Computed values

Compound, System, Method, Remark, Result
pristine molybdenum (110) substrate, "O atom (in MoO2; bonded to Mo, and to 2 Mo of the surface) of the adsorbed product of the step MoO2Cl* → MoO2* + Cl* (earlier: MoO2Cl2 dissociates at its bond to Cl), adsorbate coverage of 0.89 per nm²", RPBE ΔSCF on r2SCAN+rVV10 geometries, "its lab check passed, but had no case like this; the product may have lower forms", "binding energy of the O 1s photoemission line (zero at the Fermi level, calibrated using one measured line) 530.30 eV"
(101)-oriented alpha-cristobalite SiO2 with 4.9 Q3 Si-OH surface sites per nm², "band of the Si-O stretch of OH bonded to Si (mixed with the motion of the slab's own bonds; 2 modes per cell) at the reacting site after the step O-MoCl4* + H2O → O-MoCl3(OH)* + HCl (earlier: MoCl5 binds at O-H and loses Cl as HCl), 1.6 nm² supercell", PBEsol, not checked against measurements; the product may have lower forms, IR intensity per cell from the dynamic dipole normal to the surface 19 km/mol